First-principles data

Crystal & Symmetry & Case & Theory & Remark & Result \\
\hline
bare Ru(0001) surface & - & reaction [C2H5O]* + HfI4 → I* + [C2H5O]HfI3 at a full inhibitor layer of ethanol (bound by EtOH → C2H5O* + ½ H2; 5.7 per nm²), in-plane cell area 1.57 nm² & r2SCAN+rVV10 & not checked against measurements; the separated products may be too high & E(separated products) − E(separated reactants) -0.77 eV \\
rhombohedral YOF & - & interstitial titanium atom (Tiᵢ), μi = μi(pure element) for every species & HSE06 hybrid DFT & a lower state may be missing; a hybrid suits this metal reservoir poorly; not checked against measurements & defect formation energy of the 0 charge state for EF at the valence band edge 4.65 eV \\
cubic SrTiO3 & Pm-3m & Mg on Sr's site, with the pure elements as reservoirs & r2SCAN with HSE06 band edges & not checked against measurements & energy of defect formation with the Fermi level at the gap centre 2.51 eV; most stable charge state with the Fermi level at midgap 0.00 e \\
gaseous Cu(O2CH) & - & name: (formato)copper & ωB97M-V//ωB97X-D3(BJ) & - & O 2p weight in the hole orbital created by vertical ionization 51 %; Cu 3d weight in the hole orbital created by vertical ionization 46 %; RMS radius of the orbital vacated by vertical ionization 1.5 angstrom \\
alpha-quartz SiO₂ & - & carbon–copper complex (C_Si–Cuᵢ), charge state +1, C2 symmetry & PBEsol at r2SCAN's lattice & the structure may be metastable in r2SCAN & average distance between the defect C atom and 2 neighboring O atoms 1.359 angstrom \\
Al-substituted Pbca HfO₂ (antipolar orthorhombic), Al/(all cations) = 6.25%, compensating O vacancy site fraction = 1.56% & - & coherent with the (111) plane of the polar phase at -1% biaxial strain, in its own most stable orientation, one SQS supercell (Hf₃₀Al₂O₆₃) & DFT-LDA & not checked against measurements & energy above the polar Pca2_1 film -5.6 meV per formula unit \\
clean Si(001)-2×1 & - & reaction Si3H8(g) → SiH(SiH3)2* + H* (dissociative adsorption) at the two atoms of one dimer (bare Si and bare Si), 2.36 nm² cell & transition-state theory on HSE06-D3(BJ)//r2SCAN+rVV10 & r2SCAN+rVV10 missed its lab check on barriers & log k (base 10, s⁻¹) referenced to the adsorbed state, T = 1000 °C 11.1 \\
a free-standing (010) film of 12 cation layers cut from monoclinic (P21/c) HfO2 & - & bare & r2SCAN+rVV10 & not checked against measurements & d_1,2 (cation layers numbered from the surface, mean of both surfaces) 2.381 angstrom; d_2,3 (cation layers numbered from the surface, mean of both surfaces) 2.633 angstrom; d_3,4 (cation layers numbered from the surface, mean of both surfaces) 2.580 angstrom; d_4,5 (cation layers numbered from the surface, mean of both surfaces) 2.596 angstrom; d_5,6 (cation layers numbered from the surface, mean of both surfaces) 2.590 angstrom; d_6,7 (cation layers numbered from the surface, mean of both surfaces) 2.592 angstrom \\
H_i in a-In-Zn-O (In:Zn = 1:5) & - & 150-atom model no. 4 & r2SCAN + transition-state theory & a learned potential made the glass; the activation energy is too high, to judge by measurements & log10 D (cm²/s) at 100 °C, q = +1 -16.1; log10 D (cm²/s) at 200 °C, q = +1 -13.3; log10 D (cm²/s) at 300 °C, q = +1 -11.5; log10 D (cm²/s) at 400 °C, q = +1 -10.3 \\
wurtzite AlN & - & nitrogen-on-aluminum antisite (NAl), charge +3, spin 1/2, about Cs symmetry, nucleus: Al with 4 N at 1.87 to 1.91 Å, 1.91 Å from the atom with the most spin & HSE06 hybrid DFT & the isotropic part lacks core polarization & ²⁷Al isotropic hyperfine coupling constant -24.9 MHz; axial hyperfine coupling constant b of ²⁷Al with A∥ = a + 2b 1.48 MHz \\
free-standing (1̄11) slab of monoclinic (P21/c) HfO₂ with 6 cation layers & - & bare, doped with 1 Si for Hf per 44 Å² cell, dopants in the outermost cation layer & one-shot HSE06 on r2SCAN+rVV10 orbitals and geometries & not checked against measurements & Si solution energy E_sol (α-cristobalite as source, monoclinic HfO₂ as by-product) 1.114 eV per Si \\
gaseous Zr(NEt2) & - & name: (diethylamido)zirconium & B2GP-PLYP-D3(BJ)//ωB97X-D3(BJ) & a ground state's spin is unsure & ΔE_elec (quartet − doublet) 0.28 eV \\
beta-Si₃N₄ & P6₃/m & tin atom occupying a silicon lattice site (SnSi), charge -2, atom: N with 2 Si at 1.68 Å and 1 Sn at 2.12 Å, 2.0 Å from the defect & HSE06 ΔSCF on r2SCAN geometries & such values missed their lab check & N 1s binding energy shift with respect to the corresponding site in the pristine bulk -2.32 eV; N 1s core-level binding energy shift relative to the average over N sites in the perfect crystal -2.22 eV \\
TaTe₄ & P4/mcc & r2SCAN-relaxed structure & LAK & without dispersion, so weakly bound layers or chains may lie too far apart & ρλ along the a axis at constant λ 67.2 ×10⁻¹⁶ Ω m²; ρλ along the c axis at constant λ 23.6 ×10⁻¹⁶ Ω m²; resistivity × mean free path (constant MFP, based on direction-averaged conductivity) 41.6 ×10⁻¹⁶ Ω m² \\
amorphous Ga-Zn-O with Ga:Zn = 1:2 & - & O atom (bonded to 4 Zn; 2.89 Å from the defect) at an O vacancy holding two H (charge 0; as two H on metals; the missing O was bonded to 1 Ga and 3 Zn; nearest metals Zn at 1.6 Å, Ga at 1.9 Å, Zn at 1.9 Å, Zn at 3.0 Å and Zn at 3.2 Å) & r2SCAN meta-GGA & such values missed their lab check; a learned potential made the glass & nuclear quadrupole coupling constant C_Q of ¹⁷O 2.48 MHz; asymmetry parameter η of the electric field gradient tensor 0.31 \\
hydroxylated monoclinic ZrO2(-111), with 4.5 bridging OH per nm² & - & reaction [C4H9S]* + Hf(NMe2)4 → NMe2* + [C4H9S]Hf(NMe2)3 (Hf(NMe2)4 = tetrakis(dimethylamido)hafnium) at a full inhibitor layer of butanethiol (bound by BuSH + OH* → C4H9S* + H2O; 3.0 per nm²), 1.33 nm² cell & ωB97M-V//r2SCAN+rVV10 & not checked against measurements; in the adsorbed product the ligand only bridges to the surface & ΔEr for forming the adsorbed products from the non-interacting reactants -1.02 eV \\
HfZrO4 & Pc & Mn on Hf's site, net spin 2 μB at charge +1 and 3 μB at charge 0 & DD-r2SCAN & the spin is unsure; may be a broken-symmetry spin state; the host also self-traps holes; such barriers missed their lab check, and real ones can be far lower & Marcus activation energy for hole capture by the defect in charge state 0 0.00 eV \\
bilayer of GaSe-type In2SSe (Se-In-In-S from the bottom) on InSe midway between AbbA BaaB and AbbA CbbC stacking & - & sites labeled bottom to top, uppercase for anions and lowercase for cations, strained to the same lattice parameter & HSE06-D3(BJ) on r2SCAN+rVV10 geometries & not checked against measurements; sensitive to the layer spacing, which this method didn't relax & energy relative to AbbA BaaB stacking 22.58 meV per unit cell \\
the reaction CH2NH* → CHNH* + H* on Si/Ti-terminated C54-TiSi2(131) (axes a < b < c) & - & - & harmonic transition-state theory on RPBE//rev-vdW-DF2 & - & log10(k1/s⁻¹), forward step, T = 200 °C 7.0; log10(k1/s⁻¹), forward step, T = 300 °C 8.1; log10(k1/s⁻¹), forward step, T = 400 °C 8.9; common logarithm of the rate constant of the back reaction in s⁻¹ per site, at 300 °C and unit coverages 9.3; log10 of the reaction probability per gas-surface collision at 300 °C 0.0 \\
gaseous ZrCpH3 & - & name: (cyclopentadienyl)trihydridozirconium & ωB97M-V without VV10//ωB97X-D3(BJ) & - & μ_tot 1.98 D \\
thermal ALD of WSi2 on Si-terminated tetragonal WSi2(112) from W(CO)6, then Si2H6 & - & doses: 10 Pa for 2 s then 100 Pa for 10 s, with 5 s purges & a mean-field microkinetic model on r2SCAN+rVV10//rev-vdW-DF2 (worse than guessing on published processes) & this model missed its lab check; growth from the precursor alone may be false; the model has no sink for the precursor's carbon, so any that stays limits growth; saturation is unsure, as dense layers rebuild the surface; unlimited, CVD-like growth from an endless supply of gas, with solid SiC favoured & net GPC (Si, 300 °C) 2.5 atoms/nm²; net GPC (W, 300 °C) 1.2 atoms/nm² \\
aqueous cleavage of the B-O bond of B(OH)2-OSi(OH)3 (a cluster model of borosilicate glass) by HF with H3PO4 & - & 3 additional explicit water molecules, 1 M preassociated etchant, alternative associative pathway, not the lowest path found & r2SCAN-D4/SMD//B3LYP-D4 & this method missed its lab check & Gibbs free energy of activation ΔG‡ at 25 °C for the greatest climb from the reactants or any previously reached minimum 57.2 kJ/mol \\
hexagonal VB₂ & - & r2SCAN-relaxed structure & LAK + Boltzmann transport with a constant relaxation time & the same calculation in r2SCAN missed its lab check on Hall coefficients for a constant mean free path & weak-field ordinary Hall coefficient at 295 K with the magnetic field along the a axis -1.12 ×10⁻¹⁰ m³/C; ordinary weak-field Hall coefficient at 295 K with the field along the c axis (negative for electron-like carriers) -1.09 ×10⁻¹⁰ m³/C; orientationally averaged weak-field ordinary Hall coefficient at 295 K -1.11 ×10⁻¹⁰ m³/C \\
gaseous C10H24Cl2N6Si (SMILES CN(C)C(=N[Si](Cl)(Cl)N=C(N(C)C)N(C)C)N(C)C) & - & from the crystal with space group P21/c, 4 formula units per primitive cell, hypothetical packing copied from the Ge analogue & rev-vdW-DF2 & - & total dipole moment μ_tot 4.04 D; average length of the Si–Cl bonds 2.105 angstrom; average length of the Si–N bonds 1.674 angstrom \\